DFT results

LaNbO₆Sr₂ (space group C2/m, monoclinic) was studied in MACE-MPA-0 (machine-learned potential), where its E_form equals -3.15 eV per atom.

Be₂S₃Te₂Zn₃ (space group R3m, rhombohedral) was studied in HSE06, where its volume equals 21.1 Å^3/atom.

Within MS0, SSe₇Sn₂Ta₂ (space group P3m1, trigonal) (-0.8% biaxial strain parallel to (0001)) is found to have a DOS within ~0.4 eV of EF of 0.309 states/eV per atom.

Within LDA, F₂O₂Pd (space group P-1, triclinic) (remark: doubtful: it relaxed to a cell whose proportions differ from the given one's by over 8%) is found to have a hole conductivity effective mass (directional harmonic mean) of 2.854 mₑ.

Within PBEsol, Cu₅Pt₃ (space group I-4m2, tetragonal) is found to have a DOS within ~0.2 eV of EF of 0.545 states/eV per atom.

CaO₁₀SrTi₄ (space group P1, triclinic) (-2% biaxial strain parallel to (100)) was studied in r²SCAN (remark: doubtful), where its hole conductivity effective mass (directional harmonic mean) equals 3.180 mₑ.

Within vdW-DF2, Zr8Co3Cu (space group C222) (+1% biaxial strain in the (010) plane) is found to have a calculated bandgap energy of 0.00 eV.

Within WC, SnMg5Se4Te2 (space group P3m1) is found to have a volume of 30.5 Å^3/atom.

C₂Ca (space group I4/mmm, tetragonal) ((110) in-plane biaxial strain of -3.6%, no out-of-plane cell relaxation) was studied in WC (remark: doubtful), where its electron effective mass m* equals 0.39 mₑ.

AsFMgO₄Pb (space group C2/c, monoclinic) was studied in B3LYP, where its calculated smallest direct gap equals 5.288 eV.

Within r2SCAN+D3(BJ), GaSe₂Ta₂ (space group R-3m, rhombohedral) (+0.75% biaxial strain parallel to (0001)) is found to have a volume of 19.6 Å^3/atom.

Ca3LaPd4 (space group P4/mmm) was studied in MACE-MPA-0 (machine-learned potential), where its lowest q = 0 optical phonon frequency ν_opt (minus sign if imaginary) equals 38.73 cm⁻¹.

Within BLYP, Mg₄SSe₂Te (space group Fmm2, orthorhombic) is found to have a volume of 28.4 Å^3/atom.

Within LDA, Y3Sc3Ga2N8 (space group R3m) is found to have a calculated smallest direct gap of 0.844 eV.

Pd₂Tl₃Y (space group P6/mmm, hexagonal) was studied in r²SCAN, where its volume equals 22.8 Å^3/atom.

Within r²SCAN, KRbSe2O8F2 (space group P1) is found to have a volume of 16.4 Å^3/atom.